Simulation summary

RhNi [No. 123]; DFT-PBEsol; density of states within about 0.2 eV of the Fermi energy 1.649 states/eV per atom; mean Fermi velocity ⟨v$_{F}$⟩ 3.115 10⁵ m/s; Drude plasma energy ħω_p averaged over directions 7.287 eV; Drude ħω_p (ab-plane component) 7.379 eV; Drude plasma energy ħω_p along the c axis 7.098 eV; directionally averaged resistivity–mean free path product 4.138 10⁻¹⁶ Ω m²